First-principles data

With r²SCAN, we obtain for Sn3As2P in I4/mmm a real part of the relative permittivity at 633 nm of -5.3 and an absorptive part ε2 of the complex permittivity for 633 nm light of 55. With r²SCAN, we obtain for Sc3MgZn4 in I4/mmm a real part of the relative permittivity at 633 nm of 2.8 and an absorptive part ε2 of the complex permittivity for 633 nm light of 15.